monoclinic NbSnSe2Te2 (space group P2/m) | rev-vdW-DF2 | volume 28.6 Å³ per atom
orthorhombic RhGe (space group Pnma), neutral antisite germanium on the rhodium sublattice (GeRh), 32 atoms per supercell | AM05 | density of states within about 0.4 eV of the Fermi level 0.352 states/eV per atom